Simulation summary

crystal, symmetry, case, theory, remark, result
Pca2₁ HfO2 with 25% Sn on the cation sites, -, "zero pressure, one Hf24Sn8O64 SQS", LDA, -, average low-frequency dielectric constant at constant strain 21.1; clamped static relative permittivity along a (long axis) 18.2; ε22^S (static) 22.4; static relative permittivity εr along the polar c-axis at constant strain 22.6
amorphous In-Ga-Zn-O (In:Ga:Zn = 5:1:3), -, "O atom (bonded to 3 In and 1 Zn at 2.06 to 2.46 Å), pristine, quenched model 3", LAK on r²SCAN geometries, such values missed their lab check; a learned potential made the glass, C_Q (e²qQ/h) of ¹⁷O 3.13 MHz
monoclinic zirconium oxide, P21/c, "F_{i}–H_{i} complex, charge state +1, total spin 1/2, approximate point group C1", r²SCAN on HSE06 geometries, -, N↑ − N↓ summed over all F atoms 0.08 electrons; N↑ − N↓ summed over all H atoms 0.00 electrons; N↑ − N↓ summed over all O atoms 0.94 electrons; N↑ − N↓ summed over all Zr atoms -0.02 electrons
bixbyite indium sesquioxide, Ia-3, "Y_{In} center, charge +1, spin 1/2, on the In site with 6 O at a mean 2.19 Å, about C2 symmetry, nucleus: In with 5 O at 2.10 to 2.20 Å, 2.53 Å from the atom with the most spin, mean of 2 alike", r²SCAN on HSE06 geometries, the isotropic part lacks core polarization, ¹¹⁵In isotropic hyperfine constant -136 MHz; ¹¹⁵In anisotropic HF coupling A_aniso (A∥ = A_iso + 2A_aniso) 1.19 MHz
gas-phase reaction Mo(CO)5(SMe2) → Mo(CO)4(SMe2) + CO, -, -, a collision-limit estimate on CCSD(T)//PBE0-D3(BJ), not checked against measurements, log10 of the upper limit to the high-pressure-limit rate constant (s⁻¹) at 200 °C 1.8; log10 of the upper limit to the high-pressure-limit rate constant (s⁻¹) at 300 °C 4.7; log10 of the upper limit to the high-pressure-limit rate constant (s⁻¹) at 400 °C 6.6
"one adsorbed Ir atom at a B-type step (triangular, {111}-like step face) on Ir(111)", -, -, transition-state theory on PBEsol with r²SCAN+rVV10's prefactor, "the same calculation in r2SCAN+rVV10 missed its lab check on barriers; the prefactor is assumed, and may be tenfold off", push-out rate per path for descending the step at 25 °C 310 s⁻¹; push-out rate per path for descending the step at 100 °C 30000 s⁻¹; push-out rate per path for descending the step at 250 °C 5.5e+06 s⁻¹; push-out rate per path for descending the step at 400 °C 9.9e+07 s⁻¹
HfO2 with the monoclinic P21/c crystal structure, -, "εxx = εyy = +1% referred to the polar phase's (011) plane, this phase's own lowest-energy orientation", r²SCAN+rVV10, -, "V/N_cation 34.06 Å^3; σin-plane, mean (+ tensile, − compressive) -0.6 GPa"
amorphous In-Ga-Zn-O (In:Ga:Zn = 1:2:1), -, "Ga atom (bonded to 5 O; 2.89 Å from the defect) at interstitial H (charge +1; as a hydroxyl; nearest metals Ga at 2.5 Å, Ga at 2.5 Å, In at 2.6 Å, Ga at 2.9 Å and Ga at 3.3 Å)", r²SCAN, such values missed their lab check; a learned potential made the glass, nuclear quadrupole coupling constant C_Q of ⁷¹Ga -32.8 MHz; asymmetry parameter of the nuclear quadrupole interaction 0.46
"Ir cluster of 3 atoms on the hydroxylated α-Al2O3(0001) surface, with 15.3 bridging OH per nm²", -, "most stable configuration found, no reaction with the surface", rev-vdW-DF2, the same calculation in r2SCAN+rVV10 missed its lab check, binding energy per atom relative to isolated adatoms (positive = bound) 2.23 eV; energy cost of splitting off one atom as an isolated adatom 3.28 eV; energy per atom relative to the bulk metal 3.90 eV; Eb/n relative to isolated gas-phase atoms (positive = bound) 3.81 eV
gas-phase reaction W(iPr)F5 → WF5 + iPr, -, -, a collision-limit estimate on ωB97M-V//PBE0-D3(BJ), not checked against measurements, log10 of the upper limit to the high-pressure-limit rate constant (s⁻¹) at 200 °C 1.5; log10 of the upper limit to the high-pressure-limit rate constant (s⁻¹) at 300 °C 4.8; log10 of the upper limit to the high-pressure-limit rate constant (s⁻¹) at 400 °C 7.1
TiCl4 adsorbate on hexagonal La2O3(0001) bearing 10.0 OH per nm² from hydroxylation, -, "molecular adsorption, coverage 0.83 nm⁻²", r²SCAN+rVV10, "one of several forms of this termination; the surface is metastable, as it has a lower form; a bond of the surface opens", net Bader charge of the adsorbate -0.57 e; vacuum level shift upon adsorption 1.70 eV
gas-phase reaction e + P(SH) → SH⁺ + P + 2e, -, -, r²SCAN-D4//ωB97X-D3(BJ), not checked against measurements; a ground state's spin is unsure, thermodynamic threshold (T = 0 K) 13.22 eV